PBE run on NaCo5O3F5 (space group Cm), neutral missing O atom (site 3 of 3), vs. pure elements, 28 atoms/cell (remark: not the ground state) finished: defect formation enthalpy ΔHf = 3.14 eV
PBEsol run on ordered InP0.25As0.75 (space group Amm2), neutral missing In atom (next to 4 As), vs. pure elements, 32 atoms/cell finished: defect formation enthalpy ΔHf = 3.13 eV
PET-MAD-S 1.6 (machine-learned potential) run on MoB4 (space group Immm), neutral missing Mo atom, 25-atom cell, B-rich growth conditions finished: defect formation enthalpy ΔHf = 3.88 eV
PET-OMAD-S (machine-learned potential) run on cubic LuH2, neutral missing Lu atom, 24-atom cell, H-rich growth conditions finished: defect formation enthalpy ΔHf = 1.09 eV